r²SCAN predicts that TaV5W4 (P4/mmm) has a shortest V–W bond length of 2.63 angstrom and a shortest Ta–V bond length of 2.74 angstrom.
r2SCAN+rVV10 gives triclinic C19H14IN (P-1, No. 2) a shortest C–H bond length of 1.08 angstrom, a nearest-neighbour C–C distance of 1.37 angstrom, a shortest C–N bond length of 1.37 angstrom and a shortest C–I bond length of 2.10 angstrom.
r2SCAN+U+rVV10 gives Cs2KCr2Br7 (I4/mmm) a shortest Cr–Br bond length of 2.62 angstrom, a shortest Cs–Br bond length of 3.60 angstrom and a shortest K–Br bond length of 3.63 angstrom.
r²SCAN gives tetragonal CaRhPdGe2 (I-4m2, No. 119) a shortest Pd–Ge bond length of 2.47 angstrom, a shortest Rh–Ge bond length of 2.47 angstrom and a shortest Ca–Ge bond length of 3.22 angstrom.
r²SCAN predicts that cubic HfRuTe (F-43m, No. 216) has a shortest Hf–Ru bond length of 2.71 angstrom and a shortest Ru–Te bond length of 2.71 angstrom.
r2SCAN+U+rVV10 predicts that triclinic TlAg2MoBr8 (P-1, No. 2) has a shortest Mo–Br bond length of 2.62 angstrom, a shortest Tl–Br bond length of 2.68 angstrom and a shortest Ag–Br bond length of 2.83 angstrom.
r²SCAN predicts that HfGe (Cmcm) has a nearest-neighbour Ge–Ge distance of 2.63 angstrom and a shortest Hf–Ge bond length of 2.69 angstrom.
r²SCAN predicts that monoclinic CoGeSe (P21, No. 4) has a shortest Co–Se bond length of 2.28 angstrom and a shortest Co–Ge bond length of 2.32 angstrom.
r2SCAN+rVV10 predicts that hexagonal CsTlY2S4 (P-6m2, No. 187) has a shortest Y–S bond length of 2.75 angstrom, a shortest Tl–S bond length of 3.22 angstrom and a shortest Cs–S bond length of 3.44 angstrom.
r2SCAN+rVV10 predicts that monoclinic C12H14CoN4O6S2 (P21/c, No. 14) has a shortest Co–N bond length of 2.03 angstrom.
r²SCAN gives orthorhombic RhTi6N4 (Cmcm, No. 63) a shortest Ti–N bond length of 2.03 angstrom and a shortest Rh–Ti bond length of 2.47 angstrom.
r²SCAN predicts that tetragonal Ca2Pt3Al4Si (P-4m2, No. 115) has a shortest Pt–Al bond length of 2.49 angstrom, a shortest Al–Si bond length of 2.53 angstrom and a shortest Ca–Al bond length of 3.18 angstrom.
r²SCAN predicts that LaPdSn (P-62m) has a shortest Pd–Sn bond length of 2.83 angstrom and a shortest La–Pd bond length of 3.13 angstrom.
r²SCAN predicts that TiTa3Nb (C2/m) has a nearest-neighbour Ti–Ti distance of 2.78 angstrom, a shortest Ta–Nb bond length of 2.82 angstrom, a nearest-neighbour Ta–Ta distance of 2.82 angstrom and a shortest Ti–Ta bond length of 2.84 angstrom.
r²SCAN gives tetragonal Sr2Pd4In3Ga (P-4m2, No. 115) a shortest Pd–Ga bond length of 2.63 angstrom, a shortest Pd–In bond length of 2.63 angstrom and a shortest Sr–Pd bond length of 3.42 angstrom.
r²SCAN predicts that tetragonal SrCa3Mg4 (P4/mmm, No. 123) has a shortest Ca–Mg bond length of 3.43 angstrom and a shortest Sr–Mg bond length of 3.55 angstrom.
r²SCAN predicts that tetragonal MgPd5Te (P4/mmm, No. 123) has a shortest Pd–Te bond length of 2.66 angstrom, a shortest Mg–Pd bond length of 2.78 angstrom and a nearest-neighbour Pd–Pd distance of 2.78 angstrom.
r2SCAN+rVV10 gives orthorhombic Sn4TeS3 (Pmn21, No. 31) a shortest Sn–S bond length of 2.60 angstrom and a shortest Sn–Te bond length of 3.01 angstrom.
r2SCAN+U+rVV10 gives rhombohedral CsZn2CrI8 (R-3, No. 148) a shortest Zn–I bond length of 2.54 angstrom, a shortest Cr–I bond length of 2.76 angstrom and a shortest Cs–I bond length of 4.09 angstrom.
r2SCAN+U predicts that tetragonal Mg6NiMnO8 (P4/mmm, No. 123) has a shortest Mg–O bond length of 2.05 angstrom, a shortest Mn–O bond length of 2.12 angstrom and a shortest Ni–O bond length of 2.12 angstrom.
r²SCAN predicts that Sc8MgHf2 (C2/m) has a shortest Sc–Hf bond length of 3.11 angstrom, a nearest-neighbour Sc–Sc distance of 3.18 angstrom and a shortest Sc–Mg bond length of 3.28 angstrom.
r²SCAN gives orthorhombic Ba4Al3Sn (Pmm2, No. 25) a nearest-neighbour Al–Al distance of 2.67 angstrom, a shortest Al–Sn bond length of 2.84 angstrom, a shortest Ba–Al bond length of 3.58 angstrom and a shortest Ba–Sn bond length of 3.63 angstrom.
r²SCAN predicts that monoclinic Mg2MnSc3S8 (C2/m, No. 12) has a shortest Mg–S bond length of 2.42 angstrom, a shortest Mn–S bond length of 2.42 angstrom and a shortest Sc–S bond length of 2.55 angstrom.
r2SCAN+U predicts that tetragonal BaCuCm2O5 (P4/mbm, No. 127) has a shortest Cu–O bond length of 1.94 angstrom, a nearest-neighbour distance d(Cm–O) of 2.30 angstrom and a shortest Ba–O bond length of 2.91 angstrom.